Simulation summary

We ran LDA on a neutral missing oxygen atom (v_O) (site 3 of 3) in KLaTi₂O₆ (P4/mmm) (40-atom cell, chemical potentials of the pure elements) and found that its ΔEf is 6.2 eV.

When GaAl₂P₃ (P3m1) is calculated with PBE, the calculated smallest valence-to-conduction band gap at the same k-point is 2.153 eV.

When BaIr₂P₂ (I4/mmm) is calculated with optB88-vdW, the density of states N(E) averaged over approximately EF ± 0.4 eV is 0.452 states/eV per atom.

We ran PBEsol on a neutral missing cobalt atom (v_Co) in Co₂NiSi₆ (P3̄m1) (36-atom cell, chemical potentials of the pure elements) (remark: doubtful) and found that its ΔEf is 2.8 eV.

When the CsBaI₃ (010) surface (Pnma) (10.5 Å slab) is calculated with PBEsol, the electron affinity (EA) is 2.2 eV.

When the CoAuAgGa (110) surface (P4mm) (6.1 Å slab) is calculated with PBEsol, the γ_surf is 1.3 J/m^2.

We ran GFN1-xTB (tight binding) on wurtzite silicon carbide and found that its calculated widest band gap in the vicinity of the Fermi level is 2.684 eV and its calculated HOMO-LUMO gap is 2.684 eV. As measured, it has a band gap of 3.2 eV (2H).

When ScInN2 (C2/m) is calculated with LDA, the electron effective mass m* is 0.43 m_0.

We ran LDA on the CoFe (110) surface (Pm3̄m) (15.6 Å slab) and found that its γ_surf is 2.8 J/m^2.

We ran PBEsol on tantalum substituting for tungsten (Ta_W) in WMoO₆ (Pc) (on 1 of 4 sublattice sites) (remark: doubtful: the cells may differ in a second way, such as a distortion that only some of them made, so their differences needn't come from the stated change) and found that its unit-cell edge length a is 5.435 Å, its cell parameter along the b axis is 5.448 Å, its cell length c is 7.577 Å, its avg. dopant–NN distance (6 neighbors) is 1.981 Å and its volume change per atom is 4.121 %.

We ran PBEsol on SrLaFe₂O₆ (R32) and found that its density of states N(E) averaged over approximately EF ± 0.4 eV is 0.348 states/eV per atom, its spin polarization ratio near the Fermi energy is -53.69 % and its maximum site-projected spin moment is 2.450 μB.

We ran PBEsol on AgGaSeTe (P3m1) and found that its density of states N(E) averaged over approximately EF ± 0.2 eV is 0.362 states/eV per atom and its average Fermi velocity is 6.496 10⁵ m/s.